LC-ωPBE-D3(BJ)/SMD//B3LYP-D4 run on scission of the Si-N bond of Si(OH)2F-NHSiH3 (a Si3N4 model cluster) by OH⁻ in aqueous solution, 3 further explicit waters, etchant at 1 mol/L, associative path (remark: this method missed its lab check; in ωB97M-V/SMD it lies below a neighboring minimum, so is no barrier from that side) finished: ΔG‡ for H transfer via TS3 measured from the separated reactants at 25 °C = 12.3 kJ mol⁻¹
r2SCAN+rVV10 run on Si(nPr)(OMe)3 adsorbed on amorphous SiO2 with 4.1 Si-CH3 per nm², coverage 0.69 per nm², intact (remark: one small patch, and a learned potential made the glass) finished: adsorption-induced deformation energy of the surface = 0.02 eV, molecular deformation energy on adsorption = 0.02 eV, interaction energy between the deformed adsorbate and the deformed surface = -0.75 eV, nonlocal dispersion contribution to the adsorption energy = -0.49 eV
PBE0-D3(BJ)//ωB97X-D3(BJ) run on gas-phase ion-pair formation e⁻ + Se(SiMe3)Cl → SeCl⁻ + SiMe3⁺ + e⁻ (remark: not checked against measurements) finished: thermochemical threshold Eth(0 K) = 7.20 eV
PBEsol run on zirconium silicide Zr2Si (I4/mcm), off-center substitutional O at the Si site (remark: not checked against measurements) finished: relative formation energy of O (most stable site = 0) under extreme Zr-rich conditions, at which a native defect forms at no energy cost = 0.26 eV, relative formation energy of O (most stable site = 0) under extreme Si-rich conditions, at which a native defect forms at no energy cost = 3.94 eV, defect formation energy relative to the lowest-energy O site, with chemical potentials halfway between their extremes = 2.10 eV